DFT results

| compound | space group | theory | result |
|---|---|---|---|
| BiCsO2 | C2/c | DFT (r2SCAN) | mean Bader basin volume (Cs) 35.8 Å³; mean Bader basin volume (Bi) 27.4 Å³; mean Bader basin volume (O) 17.5 Å³ |
| Pd4Mg2Sc3 | P-3m1 | DFT (r2SCAN) | mean Bader basin volume (Sc) 11.9 Å³; mean Bader basin volume (Mg) 6.2 Å³; mean Bader basin volume (Pd) 27.9 Å³ |